DFT results

Within ωB97M-V/SMD//B3LYP-D4 with 12 explicit outer waters, the [Ga(C10H8N2)(H2O)4]³⁺ complex in water (octahedral, singlet, ligand bound by 2 ring N; ligand, in any protonation state: 2,2′-bipyridine) is found to have a total intrinsic atomic orbital charge on the outer waters of 0.77 e.

Within ωB97M-V/SMD//B3LYP-D4 with 12 explicit outer waters, the monocation [VO(H3SiO4)(H2O)4]⁺ in water solution (octahedral, doublet, ligand bound by 1 O, protonated at O ×3; ligand, in any protonation state: silicate) is found to have a total intrinsic atomic orbital charge on the outer waters of 0.56 e.

aqueous [Ni(H2O2)(O2)(H2O)4]⁺ (octahedral, quartet, ligand bound by 1 O and 1 OH, protonated at O and coordinated O; ligand, in any protonation state: peroxide) was studied in ωB97M-V/SMD//B3LYP-D4 with 12 explicit outer waters (remark: a ligand is largely a radical, so the oxidation state is only formal), where its total intrinsic atomic orbital charge on the outer waters equals 0.43 e.

Within ωB97M-V/SMD//B3LYP-D4 with 12 explicit outer waters, aqueous [VOF3(OH)]²⁻ (trigonal bipyramidal, doublet) is found to have a total intrinsic atomic orbital charge on the outer waters of -0.49 e.